Computed values

We ran r2SCAN on ordered Al₀.₇₅Ga₀.₂₅P in P4̄3m and found that its heat of formation is -0.69 eV/atom.
We ran PBE on Co₃Mn in Pmmm and found that its bulk modulus K is 181 GPa.
We ran PBE on an aluminum dopant on a cadmium site (Al(Cd)) in ordered Mg₀.₅Cd₀.₅Te in R3m (1 in every 7 substituted) and found that its lattice parameter a is 4.649 angstrom, its unit cell dimension c is 22.64 angstrom, its doped-site bond distance d_avg, averaged over the 4 nearest neighbours is 2.706 angstrom and its volumetric strain based on volume per atom is -0.174 %.
We ran SevenNet-l3i5 (machine-learned potential) on GdY5 in Amm2 and found that its VRH shear modulus G is 13.86 GPa, its Young's modulus (Voigt–Reuss–Hill average) is 37.20 GPa, its Poisson's ratio (Voigt–Reuss–Hill average) is 0.342, its longitudinal acoustic velocity (polycrystalline average) is 3.376 km s⁻¹, its polycrystalline transverse sound velocity is 1.656 km s⁻¹ and its Debye temperature from elastic wave velocities is 172.7 K.
We ran SCAN on the (1 1 0) surface of zinc-blende aluminum phosphide in F4̄3m (d_slab = 5.8 Å) and found that its ionisation energy is 5.80 eV.
When the (112̄0) surface of Na₃ClI₂ in P3̄m1 (d_slab = 4.4 Å) is calculated with BLYP, the conduction band minimum below the vacuum level is 1.65 eV.
When As substituting for Se (site 1 of 4) in NbWMo2Se8 in Pmm2 (1 in 16) is calculated with r2SCAN, the DOS within ~0.4 eV of E_F is 0.283 states/eV per atom.
When an antimony dopant on a hafnium site (Sb(Hf)) in Ni₃Hf in P6₃/mmc (1 in every 6 substituted) is calculated with PBE, the ΔE_sub is 1.99 eV.